{"formula": "polar Pca2_1 Hf₀.₅Zr₀.₅O₂(001) slab between the N faces of two TiN(111) electrodes shorted together", "case": "8 cation planes thick, ordered alloy, rock-salt TiN strained to fit the film, abrupt single-domain model, polarization counted from cubic fluorite, with 1/2 O removed for each outermost cation at its top interface, at the bottom electrode", "xc": "r2SCAN+rVV10", "remark": "this method missed its lab check; an electrode reconstructed; includes any change in the interface's bonding", "change in the electron barrier on polarization switching (pointing away from the electrode minus toward it) [eV]": -1.80, "effective screening length [Å]": -0.116}
{"formula": "Mo2C", "sg": "Pbcn", "case": "interstitial Re", "xc": "RPBE on r2SCAN geometries", "remark": "not checked against measurements; it pushes an atom of Mo off its site", "solution energy (against bulk Re) [eV]": 6.05}
{"formula": "Al₂O₃ (amorphous, surface OH: 7.2 nm⁻²)", "case": "band of the bend of OH bonded to two Al (the 2nd highest in wavenumber of 3 such; one mode per cell) at the reacting site before the step O-H* + HfCl4 → O-HfCl3* + HCl, simulation cell of 1.1 nm²", "xc": "r2SCAN+rVV10", "remark": "such values missed their lab check in r2SCAN+rVV10; one small patch, and a learned potential made the glass; other bonds also changed, which the equation doesn't show", "harmonic wavenumber [cm-1]": 927, "harmonic wavenumber with D in place of H [cm-1]": 665}
{"formula": "Ga_Si defect near the interface between amorphous SiO₂ and the amorphous InGaZnO₄ beneath it", "case": "1.0 Å into the amorphous SiO2 from interface 2, at a site bonded to 4 O, Fermi level at the VBM of amorphous InGaZnO4, against α-Ga and Si", "xc": "r2SCAN", "remark": "one site in one model; not checked against measurements", "formation energy (charge -1) [eV]": 4.96}
{"formula": "hydroxyl-covered monoclinic ZrO₂(-111) with a bridging OH density of 4.5 × 10¹⁴ cm⁻²", "case": "Cl atom (bonded to Si, and to Zr of the surface; one of 2 alike) of intact adsorbed SiHCl3, areal coverage of 0.75 per square nanometer", "xc": "r2SCAN on r2SCAN+rVV10 geometries", "remark": "at best metastable, as a reacted form is lower; a bond of the surface opens", "Bader charge of Cl (ground state) [e]": -0.71, "Bader charge of Cl (with the core hole, counting its charge) [e]": 0.01, "adsorbate's gain of Bader electrons with the core hole (which overstates the charge transfer)": 0.22}
{"formula": "a single Sn adatom on Rh(110)", "xc": "transition-state theory on r2SCAN+rVV10 with PBEsol's prefactor", "remark": "this method missed its lab check on barriers; the slab's magnetism may be an artefact; the prefactor is assumed, and may be tenfold off", "rate per path of exchange with a surface atom (25 °C) [s⁻¹]": 0.15, "rate per path of exchange with a surface atom (100 °C) [s⁻¹]": 64, "rate per path of exchange with a surface atom (250 °C) [s⁻¹]": 62000, "rate per path of exchange with a surface atom (400 °C) [s⁻¹]": 2.8e+06}
{"formula": "zinc-blende GaAs", "sg": "F-43m", "case": "Pd on Ga's site, in its lowest form at each charge", "xc": "DD-r2SCAN", "remark": "the spin is unsure", "transition level above valence band (0/-1) [eV]": 0.65, "pressure coefficient of the transition level's height above the valence band (0/-1) [meV/GPa]": 0, "pressure coefficient of the transition level's depth below the conduction band (0/-1) [meV/GPa]": 114}
{"formula": "Si", "case": "gold-fluorine pair (Au_Si–Fᵢ), minimum-energy configuration at every charge state", "xc": "DD-r2SCAN", "relaxation volume (charge -1, Fermi level at the valence band top) [Å³]": 15.6, "relaxation volume (charge -1, Fermi level at the conduction band bottom) [Å³]": 18.4, "slope of the formation energy with tensile biaxial strain in the (001) plane (charge -1, Fermi level at the valence band top, minimum over orientations) [meV/%]": -125, "slope of the formation energy with tensile biaxial strain in the (001) plane (charge -1, Fermi level at the valence band top, maximum over orientations) [meV/%]": -121, "slope of the formation energy with tensile strain under uniaxial stress along [110] (charge -1, Fermi level at the valence band top, minimum over orientations) [meV/%]": -123, "slope of the formation energy with tensile strain under uniaxial stress along [110] (charge -1, Fermi level at the valence band top, maximum over orientations) [meV/%]": 10}
{"formula": "β-Ga₂O₃", "sg": "C2/m", "case": "tellurium-on-oxygen substitution (Te_O), q = +2, 3-fold coordinated O site, host O–Ga bond lengths 1.84–1.94 Å", "xc": "r2SCAN", "remark": "such values missed their lab check", "initial-state O 1s binding-energy shift from the perfect crystal (one atom 2.0 Å from the defect's centre) [eV]": 2.14, "initial-state O 1s binding-energy shift from the perfect crystal (one atom 2.8 Å from the defect's centre) [eV]": 0.64, "initial-state O 1s binding-energy shift from the perfect crystal (one atom 2.9 Å from the defect's centre) [eV]": 0.70, "initial-state O 1s binding-energy shift from the perfect crystal (one atom 3.0 Å from the defect's centre) [eV]": 0.60, "initial-state O 1s binding-energy shift from the perfect crystal (one atom 3.1 Å from the defect's centre, the 3rd highest in value of 3 sorts there) [eV]": 0.44, "initial-state O 1s binding-energy shift from the perfect crystal (one atom 3.1 Å from the defect's centre, the 2nd highest in value of 3 sorts there) [eV]": 0.57}
{"formula": "3C-SiC", "case": "boron-boron pair (B_Si–B_Si), 3C structure, spin-1/2 center with net charge -1 and roughly Cs symmetry", "xc": "r2SCAN on HSE06 geometries", "net spin on all the B atoms [electrons]": 0.04, "net spin on all the C atoms [electrons]": 0.90, "net spin on all the Si atoms [electrons]": 0.06}
{"formula": "diffusion of the pair of substitutional Fe and a vacancy on Ti sites along the Σ3 (112)[1-10] symmetric tilt grain boundary in rock-salt TiN", "xc": "RPBE", "remark": "not checked against measurements", "migration barrier (along [1-10]) [eV]": 2.27, "migration barrier (along [11-1]) [eV]": 3.64, "migration barrier in the easiest direction minus the bulk's [eV]": -0.51, "migration barrier in the easiest direction minus the bulk's, plus the segregation energy [eV]": -1.95}
{"formula": "V₂N", "sg": "P-31m", "case": "hafnium diffusion by exchange with a vacancy, at a V lattice site with a paired V vacancy, rich limits bounded by the pure elements or by spontaneously forming vacancies, no competing compounds included", "xc": "RPBE on r2SCAN geometries", "remark": "the same calculation in r2SCAN missed its lab check; diffusion in real samples may be far faster", "activation energy of diffusion with equilibrium vacancies (V-rich) [eV]": 4.78, "activation energy of diffusion with equilibrium vacancies (N-rich) [eV]": 3.50}
{"formula": "third transition state in the aqueous cleavage of the Hf-O bond of Hf(OH)3-OAl(OH)2(H2O) (a cluster model of doped or mixed HfO2) by HF2⁻", "case": "3 further explicit waters, etchant at 1 mol/L, a path on which the metal first binds the new group; at this point: Hf-O breaks", "xc": "B3LYP-D4/C-PCM", "Hf-O distance (bond to the leaving group) [Å]": 2.901, "magnitude of the imaginary frequency [cm-1]": 106}
{"formula": "the reaction SiH2I2* → SiH2I* + I* on Ni/Si-terminated NiSi(111) precovered with 1.9 dmap per nm²", "case": "1.54 nm² cell, dmap: 1-dimethylamino-2-propoxide", "xc": "RPBE//rev-vdW-DF2", "remark": "not checked against measurements; the layer has a lower arrangement that the search missed", "reaction energy (each species adsorbed separately) [eV]": -2.37}
{"formula": "anatase TiO₂:Sc,Mo (2 Sc and 1 Mo at Ti sites, 16-formula-unit cell)", "case": "stress-free, lowest-energy arrangement identified", "xc": "PBEsol", "remark": "the same calculation in r2SCAN+rVV10 missed its lab check; the rutile cell can't hold a distortion that may lower it; these methods wrongly put other TiO2 phases below rutile", "energy relative to the rutile phase [meV per formula unit]": -53.0}
{"formula": "α-cristobalite SiO₂(101) surface with a single-silanol density of 4.9 nm⁻²", "case": "reaction O-Fe(iPr-amd)* + H2O → O-Fe(OH)* + HiPr-amd (co-reactant's ligand exchange; following O-H* + Fe(iPr-amd)2 → O-Fe(iPr-amd)* + HiPr-amd; the grafted Fe is bonded to one O and one OH of the surface; iPr-amd = N,N'-diisopropylacetamidinato), surface supercell of 1.63 nm²", "xc": "rev-vdW-DF2//r2SCAN+rVV10", "remark": "r2SCAN+rVV10 missed its lab check on barriers; a higher saddle may lie on the way; a lower path may exist", "activation barrier (from the adsorbed state) [eV]": 0.61, "transition-state energy (relative to the separated reactants) [eV]": -0.11, "reverse barrier (from the adsorbed products) [eV]": 0.98, "overall barrier (largest rise from any state to a later one, desorption included) [eV]": 1.66}
{"formula": "zb-ZnS(110) with 1 ML H₂S (one per top Zn), a third of the H₂S dissociated to SH + H", "case": "etch step *Zn + *SH + HCl(g) → *Zn-Cl + H2S(g) (HCl turning SH into H2S), cell area 1.22 nm²", "xc": "ωB97M-V//r2SCAN+rVV10", "remark": "not checked against measurements; the reference surface relaxed to a lower form", "activation barrier (from the adsorbed state) [eV]": 0.48, "transition-state energy (relative to the separated reactants) [eV]": 0.14, "reverse barrier (from the adsorbed products) [eV]": 0.05}
{"formula": "one Cl atom on free-standing single-layer 1H-MoS₂ with an opposite-face S divacancy of minimal separation", "xc": "rev-vdW-DF2 on r2SCAN+rVV10 geometries", "remark": "barely checked against measurements", "binding energy (at its deepest site, against the free atom, positive if bound) [eV]": 3.67, "energy relative to ½ Cl2 (at its deepest site) [eV]": -2.25, "energy relative to an adatom on the pristine sheet (at its deepest site) [eV]": -2.68}
{"formula": "interstitial H inside the layer in free-standing monolayer 1T-HfSe2", "xc": "HSE06", "remark": "depends on the cell's size; the same atoms are lower as another defect; not checked against measurements", "binding energy of the free neutral atom to the sheet (positive if bound) [eV]": 0.56}
{"formula": "adsorbate-free Pt(111) surface", "case": "ordered monolayer of the amine C10H6F17N (R-NH2 → RNH2*, R = 1H,1H,2H,2H-perfluorodecyl), 3 molecules per square nanometre, with 1 in the computational cell", "xc": "rev-vdW-DF2", "remark": "this kind of calculation missed its lab check; such changes were mostly too negative", "change in work function on coating [eV]": -1.34}
{"formula": "zinc-blende SiGe", "sg": "F-43m", "case": "phosphorus-vacancy pair (P_Si–V_Si), ordered alloy, total magnetic moment 1 μB for q = 0 and 2 μB for q = -1", "xc": "HISS", "remark": "the spin is unsure; the same atoms are lower as another defect; this method missed its lab check", "transition level above valence band (0/-1) [eV]": 0.72, "transition level below conduction band (0/-1) [eV]": 0.63}
{"formula": "single Hf atom on freestanding 1T-HfS₂ monolayer with two S vacancies at nearest sites on opposite faces", "xc": "rev-vdW-DF2 on r2SCAN+rVV10 geometries", "remark": "not checked against measurements; a trap on the path costs more to leave; assumes that the spin changes freely", "barrier to pass through the sheet from where it lands [eV]": 1.51}
{"formula": "TiSi2", "sg": "Fddd", "case": "C54 structure, axes b < a < c, in compression along [100], other stresses relaxed", "xc": "r2SCAN", "transverse strain (along [010], at 0.8% compressive strain) [%]": 0.0, "transverse strain (along [010], at 2% compressive strain) [%]": 0.1, "transverse strain (along [010], at 4% compressive strain) [%]": 0.3, "transverse strain (along [010], at 6% compressive strain) [%]": 0.4, "transverse strain (along [010], at 8% compressive strain) [%]": 0.5, "transverse strain (along [010], at 10% compressive strain) [%]": 0.7}
{"formula": "near-surface diffusion of O away from the bulk in Al/Ru-terminated RuAl(110)", "case": "O_sub → O_ads at 1.3 atoms nm⁻², minimum-energy sites, subsurface site taken within the first 2.15 Å", "xc": "RPBE + harmonic transition-state theory on rescaled rev-vdW-DF2 geometries and vibrations", "remark": "not checked against measurements; almost no barrier, so only a formal rate", "log10 of the rate constant in s⁻¹ (200 °C)": 13.0, "log10 of the rate constant in s⁻¹ (300 °C)": 13.1, "log10 of the rate constant in s⁻¹ (400 °C)": 13.1}
{"formula": "MgO", "case": "fluorine-scandium pair (F_O–Sc_Mg), charge +1, spin 1/2, about C2v symmetry, nucleus: Sc with 5 O at 2.12 to 2.20 Å and 1 F at 2.26 Å, part of the defect and with the most spin", "xc": "HSE06", "remark": "not checked against measurements; the sign means little, as η is near 1", "quadrupole coupling eQVzz/h of ⁴⁵Sc [MHz]": -13.4, "field-gradient asymmetry η": 1}
{"formula": "elementary step Ir(hfac)(CO)₂* → Ir(CF₃C(O)CC(CF₃)O)(CO)₂* + H* on O-precovered Ir(111) (5.0 O/nm²)", "case": "1.61 nm² cell, hfac: hexafluoroacetylacetonate", "xc": "r2SCAN+rVV10//rev-vdW-DF2", "remark": "the same calculation in rev-vdW-DF2 missed its lab check on clean surfaces' barriers; the barrier may be far too high, as the path may not begin at the reactant's lowest pose", "activation barrier from the adsorbed reactant [eV]": 1.09, "energy of the transition state relative to the gas-phase reactant [eV]": -1.98, "energy of the transition state less that on the clean surface, both relative to the gas [eV]": 0.59}
{"formula": "amorphous In-Zn oxide (In:Zn = 1:3)", "case": "In atom (bonded to 6 O; to 5 O without the defect; 3.31 Å from the defect) at an O vacancy with one H 3.7 Å away (charge -1; as H on metal; the missing O was bonded to 4 Zn; the metals nearest to the vacant site are Zn at 1.3 Å, Zn at 1.7 Å, Zn at 1.7 Å, Zn at 2.8 Å and In at 3.3 Å)", "xc": "LAK on r2SCAN geometries", "remark": "such values missed their lab check, which had only other elements; a learned potential made the glass; it may ionize in a larger cell; metals trap two of the electrons, and in HSE06 such forms are almost never as stable as charge +1; includes a lasting rearrangement of the glass", "quadrupole coupling C_Q of ¹¹⁵In [MHz]": 137}
{"formula": "the reaction MoOI3* → MoOI2* + I* on Mo/Si-terminated tetragonal MoSi2(110)", "xc": "harmonic transition-state theory on rev-vdW-DF2", "remark": "this method missed its lab check on barriers", "log10 of the forward rate constant in s⁻¹ (200 °C)": 9.2, "log10 of the forward rate constant in s⁻¹ (300 °C)": 9.8, "log10 of the forward rate constant in s⁻¹ (400 °C)": 10.2, "log10 of the backward rate constant in s⁻¹ (300 °C, per site at unit coverages)": 11.3}
{"formula": "amorphous indium zinc oxide with an atomic In:Zn ratio of 1:2", "case": "Zn atom (bonded to 5 O; 3.88 Å from the defect) at an O vacancy (charge 0; the missing O was bonded to 4 Zn; nearest metals Zn at 1.4 Å, Zn at 1.6 Å, Zn at 1.7 Å, Zn at 2.3 Å and Zn at 3.1 Å)", "xc": "r2SCAN", "remark": "such values missed their lab check; a learned potential made the glass", "quadrupole coupling C_Q of ⁶⁷Zn [MHz]": -10.6, "field-gradient asymmetry η": 0.83}
{"formula": "Si-O bond scission in Si(OSiH₃)₂(CH₃)-OSiH₃ (low-k SiCOH cluster model) by aqueous HF₂⁻ in the presence of NH₄⁺", "case": "microsolvated by 3 additional H2O, c(preassociated etchant) = 1 mol/L, associative path", "xc": "ωB97M-V/SMD//B3LYP-D4", "remark": "this method missed its lab check", "log10 of the Eyring rate per bond in s⁻¹ (25 °C, 1 mol/L of preassociated etchant)": 1.8}
{"formula": "β-Si3N4(0001) with 6.0 NH2 and 6.0 NH per nm²", "case": "reaction N-SiH2(NHtBu)* + H → N-SiH2* + tBuNH2 (ligand's removal by a hydrogen atom; following N-H* + SiH2(NHtBu)2 → N-SiH2(NHtBu)* + tBuNH2; the grafted Si is bonded to one NH of the surface), 1.50 nm² cell", "xc": "HSE06-D3(BJ)//r2SCAN+rVV10 with a ωB97M-V cluster correction", "remark": "not checked against measurements; includes a rearrangement after desorption; the saddle covers only part of the step", "overall barrier (largest rise from any state to a later one, desorption included) [eV]": 0.57}
{"formula": "near-interface oxygen vacancy in a-HfO₂/a-SiO₂, structural model 2", "case": "5.3 Å into the amorphous SiO2 from interface 1, total charge 0, reaction: Si-Si + H2O → Si-OH + H-Si", "xc": "r2SCAN", "remark": "one path at one site in one model; only H's modes are counted; not checked against measurements", "zero-point correction to the forward barrier (with hydrogen) [eV]": -0.118, "zero-point correction to the forward barrier (with deuterium) [eV]": -0.084, "zero-point correction to the reverse barrier (with hydrogen) [eV]": -0.047, "zero-point correction to the reverse barrier (with deuterium) [eV]": -0.033, "zero-point correction to the reaction energy (with hydrogen) [eV]": -0.071, "zero-point correction to the reaction energy (with deuterium) [eV]": -0.050}